Calculations on a (101) film of MnFe2Al3 (about 8 Å thick ({310} on the underlying cubic axes), with In for the outermost Al) with optB86b-vdW yield a theoretical band gap of 0.00 eV.